## ZnHg₂Cd₃Te₆ (space group No. 156)
r2SCAN results
hole effective mass mh* harmonically averaged over directions: 0.129 m_e

## ordered Na₀.₂₅Li₀.₇₅Ta₀.₅Nb₀.₅O₃ (space group No. 8)
PBE0@PBE results
calculated direct band gap: 6.271 eV

## Fe₂BaS₃ (space group No. 63)
PBEsol results
D(E) averaged from about 0.4 eV below to about 0.4 eV above EF: 0.607 states/eV per atom

## ScGa2AlS6 (space group R3)
LDA results
crystal density: 3.712 g/cm^3
mean nearest-neighbour (NN) spacing: 2.379 Å
unit-cell parameter a: 6.141 Å
unit cell dimension c: 16.59 Å
Sc-site bond length averaged over the 6 nearest neighbours: 2.527 Å

## NiPtCo₆Fe₆ (space group No. 99), +1% biaxial strain in (100), no Poisson relaxation
EAM (force field) results
E_strained − E_unstrained: 2.753 meV atom⁻¹
mean biaxial stress (tension positive): 3.772 GPa

## TiSnPb₂S₆ (space group No. 38)
LDA results
calculated direct band gap: 1.192 eV

## Ba2TiPbO6 (space group Fm-3m)
SevenNet-l3i5 (machine-learned potential) results
lowest q = 0 optical phonon frequency ν_opt (minus sign if imaginary): 55.94 cm^-1

## CdCaAsCl (space group No. 187)
PBE results
atomic volume: 29.8 A^3/atom

## CaMn4O8 (space group R-3m)
r2SCAN results
net spin moment: 0.77 μB/atom

## SnZrSr₂O₆ (space group No. 87)
PBEsol results
atomic volume: 13.5 A^3/atom

## CrSSe (space group No. 156)
rev-vdW-DF2 results
net spin moment: 0.71 μB/atom

## ordered Mg₀.₅Hg₀.₅Te₀.₂₅Se₀.₇₅ (space group No. 160)
PBE0 results
calculated direct band gap: 1.475 eV

## MoW₂Si₆ (space group No. 21), biaxial ε∥ = -1%, (001) plane
PET-OMAD-S (machine-learned potential) results
atomic volume: 13.1 A^3/atom

## ordered Zr₀.₅Ti₀.₅N (space group No. 166), biaxial ε∥ = -1.6%, (0001) plane
PBEsol results
unit-cell parameter a: 3.056 Å
unit cell dimension c: 15.37 Å
crystal density: 6.697 g/cm^3
mean nearest-neighbour (NN) spacing: 2.152 Å
shortest Zr–neighbor distance in the first coordination shell: 2.240 Å
longest Zr bond length in the first coordination shell: 2.240 Å

## WN (space group P63/mmc), -3% biaxial strain in the (0001) plane
PBEsol results
unit-cell parameter a: 2.750 Å
unit cell dimension c: 11.72 Å
crystal density: 17.12 g/cm^3
mean nearest-neighbour (NN) spacing: 2.143 Å
shortest W–neighbor distance in the first coordination shell: 2.125 Å
longest W bond length in the first coordination shell: 2.196 Å
experiment: unstrained WN (phase not stated): density = 15940 kg/m³

## CoFe₃ (space group No. 65), uniaxial strain ε = -0.8% along [100]
PBEsol results
longest Fe bond length in the first coordination shell: 2.431 Å
mean transverse normal strain: 0.276 %

## Sn₂CO₂, freestanding sheet, in-plane εxx = εyy = +6%
MACE-MPA-0+D3(BJ) (machine-learned potential) results
remark: without LO-TO splitting
highest optical phonon frequency at Γ: 503 cm^-1

## Al₂InAsSb₂ (space group No. 8)
LDA results
calculated bandgap energy: 0.65 eV

## InTiZrN (space group No. 187), -2.25% biaxial strain in (0001), no Poisson relaxation
PBE results
D(E) averaged from about 0.2 eV below to about 0.2 eV above EF: 0.453 states/eV per atom
E_strained − E_unstrained: 16.70 meV atom⁻¹
mean biaxial stress (tension positive): -7.936 GPa

## NbLiO₃ (space group No. 33), biaxial ε∥ = +1.2%, (001) plane
PBEsol results
unit-cell parameter a: 5.445 Å
lattice parameter b: 5.200 Å
unit cell dimension c: 7.554 Å
crystal density: 4.591 g/cm^3
mean nearest-neighbour (NN) spacing: 1.923 Å
shortest Li–neighbor distance in the first coordination shell: 1.999 Å
experiment: unstrained NbLiO3 (trigonal, R3c): density = 4.64 g/cm³ (X-ray density)

## Pt2Fe3 (space group Immm)
r2SCAN results
remark: doubtful: it includes the strain energy of another functional's geometry
formation energy per atom: -0.25 eV per atom

## WMoS3Se (space group P3m1), -3% biaxial strain in the (0001) plane
PBE+D3(BJ) results
lowest q = 0 optical phonon frequency ν_opt (minus sign if imaginary): 33.58 cm^-1
average ε∞: 12.62
n_avg (long-wavelength limit, mean over directions): 3.553

## Mo₂As₂O (space group No. 166), uniaxial strain ε = +1.5% along [0001]
PBE results
D(E) averaged from about 0.2 eV below to about 0.2 eV above EF: 0.758 states/eV per atom

## ordered Sb₂S₁.₅Se₀.₅Te, freestanding sheet, ΔL/L0 = +2.4% along the in-plane direction orthogonal to a shortest lattice vector, other dimensions clamped
PBEsol results
E_strained − E_unstrained: 3.087 meV atom⁻¹
2D uniaxial stress σ (positive in tension): 1.409 N/m